Formula; Symmetry; Functional; Remark; Result
CaIrGa3; I4mm; DFT-r2SCAN; metallic, and in good metals electrons carry most of the heat; "κ_el at 300 K from the Wiedemann–Franz relation 28 W m-1 K-1; B/G 3.09; longitudinal acoustic velocity 3.91 km s⁻¹; transverse speed of sound 1.86 km s⁻¹; v_m 2.09 km s⁻¹; Debye temperature θ_D 232 K; κ_ph,min 0.59 W m-1 K-1"
Zr6ZnO; P-1, #2; DFT-r2SCAN; -; volume per atom 19.6 Å3/atom
Ba5Cu2Ga; I4/mcm; DFT-r2SCAN; -; "Drude plasma frequency 1.76 eV; v_F,rms 2.39 ×10⁵ m/s; λ × ρ_0 40.4 ×10⁻¹⁶ Ω m²; minimum plasma frequency 1.65 eV; largest principal plasma frequency 1.82 eV; resistivity scaling figure of merit ρλ for the best axis 37.8 ×10⁻¹⁶ Ω m²"
NaAgSbBr6; P312, #149; r2SCAN+rVV10; -; "J_s 0.030 T; spin polarization ratio at the Fermi level -15 %"
Na2OsBr6; P2_1/c, #14; r2SCAN+rVV10; -; "d_NN(Os–Br) 2.47 angstrom; d_NN(Na–Br) 2.93 angstrom"
L12 YPd3; Pm-3m; DFT-r2SCAN; -; "elastic modulus c11 195 GPa; elastic modulus c12 109 GPa; elastic modulus c44 71.3 GPa"
Cs4InSbCl12; P4/mmm, #123; r2SCAN+rVV10; -; "mean Bader charge on cesium atoms 0.87 e; mean Bader charge on indium atoms 1.73 e; mean Bader charge on antimony atoms 2.34 e; mean Bader charge on chlorine atoms -0.63 e"
C12H8BrClN2O4; P-1; r2SCAN+rVV10; -; effective mass of electrons 5.00 m_e
Tl3Mg2US6; C2/m, #12; DFT-r2SCAN; -; "mean Bader charge on thallium atoms 0.61 e; mean Bader charge on magnesium atoms 1.71 e; mean Bader charge on uranium atoms 2.18 e; mean Bader charge on sulfur atoms -1.24 e"
Sr2Pd2Ga3; C2/m, #12; DFT-r2SCAN; -; "elastic modulus c11 94.0 GPa; elastic modulus c12 47.0 GPa; elastic modulus c13 30.2 GPa; elastic modulus c22 121 GPa; elastic modulus c23 59.3 GPa; elastic modulus c33 116 GPa"
BaFeO3; Cmcm, #63; r2SCAN+U; -; formation energy from the elements -2.12 eV/atom
C10H10BaO8S2; C2/c, #15; r2SCAN+rVV10; -; "number of electrons in occupied 2p states per O atom 4.9; normalized first moment of the occupied O 2p projected density of states about the VBM -3.51 eV; number of electrons in occupied 3p states per S atom 1.5; normalized first moment of the occupied S 3p projected density of states about the VBM -6.95 eV"